{"formula": "zinc-blende GaP", "sg": "F-43m", "case": "Ge on P's site, charge 0, spin 1/2, about C1 symmetry, nucleus: P with 4 Ga at 2.36 to 2.39 Å, 3.81 Å from the atom with the most spin", "xc": "HSE06", "remark": "sensitive to the k-mesh; the isotropic part lacks core polarization", "weakest principal phosphorus-31 hyperfine coupling [MHz]": 9.47, "intermediate-magnitude principal value of the ³¹P hyperfine tensor [MHz]": 10.3, "³¹P principal hyperfine coupling constant (largest in magnitude) [MHz]": 70.3}